Computed values

PdPtAgGa (space group I4/mmm); DFT (PBEsol); density of states within about 0.2 eV of the Fermi level 0.263 states/eV per atom
tetragonal SrAu$_{2}$O$_{4}$ (space group I4$_{1}$/a); DFT (PBEsol) (remark: without LO-TO splitting); highest zone-center phonon frequency 621 cm⁻¹
orthorhombic HfNbC$_{2}$ (space group Pmmn); HSE06 hybrid DFT; calculated band gap 0.00 eV
rhombohedral SrZnC$_{2}$O$_{6}$ (space group R-3); SevenNet-l3i5+D3(BJ) (machine-learned potential); formation energy -1.89 eV per atom